Within rev-vdW-DF2//r²SCAN+rVV10, the reaction ZrCl* + F* + HCl(g) → ZrCl2* + HF(g) at a top Zr atom (originally bonded to 6 F) on (100)-oriented β-ZrF4 surface (surface unit cell of 1.54 nm²) (remark: not checked against measurements) is found to have a reaction energy of the ligand's uptake of 0.38 eV.

Within r²SCAN+rVV10, the reaction La* + CO(g) → La(CO)* at a top La atom (originally bonded to 9 F) on LaF3 (0001) surface (surface unit cell of 1.33 nm²) (remark: not checked against measurements) is found to have a reaction energy of the ligand's uptake of -0.37 eV.

The reaction Hf(acac)2* + F* + Hacac(g) → Hf(acac)3* + HF(g) at a top Hf atom (originally bonded to 5 F and 1 O) on a-HfO2 with an areal fluorine density of 6.7×10¹⁴ cm⁻² (surface unit cell of 1.19 nm²) was studied in r²SCAN+rVV10 (remark: not checked against measurements; a state may be metastable; crowded by its periodic images; one patch of a glass that a learned potential made; the surface is metastable, as it has a lower form), where its reaction energy of the ligand's uptake equals -0.07 eV.

The reaction Ti(CF3COO)2* + CF3COOH(g) → Ti(CF3COO)3* + H* (on O) at a top Ti atom (originally bonded to 5 O) on (110)-oriented rutile TiO2 with a bare surface (surface unit cell of 1.15 nm²) was studied in ωB97M-V//r²SCAN+rVV10 (remark: not checked against measurements; a state may be metastable; sensitive to the slab's thickness), where its reaction energy of the ligand's uptake equals -0.72 eV.